Computed values

LiNaFrP [Pmn2₁, #31] was studied in DFT (PBEsol), where its orientationally averaged effective hole mass (harmonic average) equals 0.949 m_e, its Hill shear modulus equals 8.16 GPa, its VRH Young's modulus equals 21.30 GPa, its maximum phonon frequency at Γ (simulation cell) equals 318.6 cm⁻¹, its mixing enthalpy with respect to Pmmn FrNa₂P and Pmmn FrLi₂P equals 49.78 meV/atom and its νH equals 0.306.
Within EV93, Sn₄ZrS₁₀ [C2/m, #12] is found to have an orientationally averaged effective hole mass (harmonic average) of 0.811 m_e.
CuAuSeS₃ [P2₁/m, #11] was studied in r2SCAN+rVV10, where its orientationally averaged effective hole mass (harmonic average) equals 1.092 m_e.
Within r2SCAN+rVV10, PbLaSbO₆ [P312, #149] (remark: doubtful) is found to have an orientationally averaged effective hole mass (harmonic average) of 3.441 m_e.
Pb₃SSe₂ [C2/c, #15] was studied in DFT (r2SCAN) (remark: doubtful), where its orientationally averaged effective hole mass (harmonic average) equals 0.141 m_e.
Sn₃S₂Se₄ [C2/m, #12] was studied in DFT (LDA), where its orientationally averaged effective hole mass (harmonic average) equals 0.485 m_e, its Hill shear modulus equals 21.93 GPa, its VRH Young's modulus equals 55.19 GPa and its νH equals 0.259.
HfAg₂BaSe₄ [I222, #23] was studied in DFT (r2SCAN), where its orientationally averaged effective hole mass (harmonic average) equals 0.364 m_e.
GaInBa₂O₅ [Ima2, #46] was studied in DFT (PBEsol) (remark: doubtful), where its orientationally averaged effective hole mass (harmonic average) equals 0.703 m_e.
Within DFT (LDA), ordered Rb₂S₀.₅Se₀.₅ [P4/mmm, #123] (remark: doubtful) is found to have an orientationally averaged effective hole mass (harmonic average) of 2.616 m_e.
Ba2PN3 [P-1] was studied in DFT (LDA) (remark: doubtful), where its orientationally averaged effective hole mass (harmonic average) equals 1.641 m_e.
Mg4Te3S [Cm] was studied in DFT (PBEsol), where its orientationally averaged effective hole mass (harmonic average) equals 0.495 m_e, its Hill shear modulus equals 12.05 GPa, its VRH Young's modulus equals 32.78 GPa, its maximum phonon frequency at Γ (simulation cell) equals 308.8 cm⁻¹, its mixing enthalpy with respect to P63mc MgTe and P63mc MgS equals 35.69 meV/atom and its νH equals 0.360.
Sn2SiGeS4Se4 [P1] was studied in SCAN (remark: doubtful), where its orientationally averaged effective hole mass (harmonic average) equals 0.570 m_e.
Within DFT (PBEsol), magnesium sulfide [Cmc2₁, #36] is found to have an orientationally averaged effective hole mass (harmonic average) of 0.678 m_e, a Hill shear modulus of 17.84 GPa, a VRH Young's modulus of 48.57 GPa, a νH of 0.361, a longitudinal sound speed in the polycrystalline material of 6.284 km s⁻¹ and a transverse elastic wave velocity in the polycrystal of 2.930 km s⁻¹.
Within MVS, InAl4As3Sb2 [C2] is found to have an orientationally averaged effective hole mass (harmonic average) of 0.291 m_e.
Within SCAN+rVV10, RhSrO₆At [P312, #149] (remark: doubtful) is found to have an orientationally averaged effective hole mass (harmonic average) of 1.595 m_e.
AgCuSb₂S₄ [Pmn2₁, #31] was studied in DFT (PBEsol), where its orientationally averaged effective hole mass (harmonic average) equals 1.817 m_e and its mixing enthalpy with respect to Pnma CuSbS₂ and Pnma AgSbS₂ equals 6.122 meV/atom.
Within hybrid DFT (HSE06), ZnAg₂SiS₂Se₂ [P1, #1] (remark: doubtful) is found to have an orientationally averaged effective hole mass (harmonic average) of 0.941 m_e.
Rb2SrCr2O8 [R-3m] was studied in SOGGA (remark: doubtful), where its orientationally averaged effective hole mass (harmonic average) equals 2.710 m_e.
SnMnAgTlBr₆ [R3, #146] was studied in DFT (LDA), where its orientationally averaged effective hole mass (harmonic average) equals 0.742 m_e, its max. atomic spin moment ms equals 4.183 μB, its spin-orbit-induced magnetic anisotropy energy (positive for an easy axis) equals -0.014 meV/atom, its magnetocrystalline anisotropy energy density (positive for an easy axis) equals -0.078 MJ/m³ and its orbital magnetic moment μL of the most magnetic species equals 0.020 μB.
Within rev-vdW-DF2, SbSe2 [C2/m] is found to have an orientationally averaged effective hole mass (harmonic average) of 0.188 m_e.
Within rMS-RPBEl, Al₂ScYO₆ [Pmn2₁, #31] is found to have an orientationally averaged effective hole mass (harmonic average) of 1.081 m_e.
Sn3Ge3Cl16 [P1] was studied in r2SCAN+rVV10, where its orientationally averaged effective hole mass (harmonic average) equals 1.311 m_e and its mixing enthalpy with respect to P21/c Sn₃Cl₈ and P21/c Ge₃Cl₈ equals 13.76 meV/atom.
A nanosheet of ZrHf₂S₃Se₃ [P31m, #157] (1 ML) was studied in r2SCAN+D3(BJ), where its orientationally averaged effective hole mass (harmonic average) equals 0.226 m_e.
ordered GaP₀.₄As₀.₆ [Imm2, #44] was studied in mBEEF, where its orientationally averaged effective hole mass (harmonic average) equals 0.181 m_e.
Within r2SCAN+D3(BJ)-ATM, HfCuNS [R3̄m, #166] is found to have an orientationally averaged effective hole mass (harmonic average) of 0.931 m_e.
ordered Li₂TlAlSe₂.₅S₁.₅ [P1, #1] was studied in DFT (r2SCAN), where its orientationally averaged effective hole mass (harmonic average) equals 0.666 m_e.
Within DFT (PBEsol), BiYO3 [Pna21] is found to have an orientationally averaged effective hole mass (harmonic average) of 2.189 m_e and a median optical excitation energy of 6.220 eV.
ordered In₀.₄Al₀.₆P₀.₆As₀.₄ [Imm2, #44] was studied in DFT (LDA), where its orientationally averaged effective hole mass (harmonic average) equals 0.205 m_e.
Zn₃TeSe₂ [I2₁2₁2₁, #24] was studied in DFT (PBEsol) (remark: doubtful), where its orientationally averaged effective hole mass (harmonic average) equals 0.336 m_e.
Within DFT (r2SCAN), BiSbV2O8 [Pnc2] (remark: doubtful: two programs disagree under PBEsol) is found to have an orientationally averaged effective hole mass (harmonic average) of 1.177 m_e.
Within DFT (PBEsol), Bi₃SbGe₂O₁₀ [P1, #1] (remark: doubtful) is found to have an orientationally averaged effective hole mass (harmonic average) of 4.519 m_e.
Within DFT (r2SCAN), Mg₂BeTeSeS [Cm, #8] (remark: doubtful) is found to have an orientationally averaged effective hole mass (harmonic average) of 0.585 m_e.